crystal  case  theory  remark  quadrupole coupling C_Q of ¹¹⁵In [MHz]
amorphous mixed oxide of indium, gallium and zinc in the atomic proportions 1:1:4  In atom (bonded to 6 O; 3.96 Å from the defect) at an O vacancy holding one H (charge -1; as H on metal; the missing O was bonded to 1 Ga and 2 Zn; nearest metals Zn at 1.4 Å, Ga at 1.8 Å, Zn at 2.0 Å, Zn at 3.4 Å and In at 3.6 Å)  HSE06 on r2SCAN geometries  such values missed their lab check, which had only other elements; a learned potential made the glass; it may ionize in a larger cell; metals trap two of the electrons, and in HSE06 such forms are almost never as stable as charge +1  243
a-InGaO (In:Ga = 2:1)  In atom (bonded to 5 O; to 6 O without the defect; 3.35 Å from the defect) at interstitial H (charge +1; as a hydroxyl; nearest metals In at 2.6 Å, In at 2.6 Å, In at 2.8 Å, Ga at 2.8 Å and Ga at 3.0 Å)  LAK on r2SCAN geometries  such values missed their lab check, which had only other elements; a learned potential made the glass; the sign means little, as η is near 1  158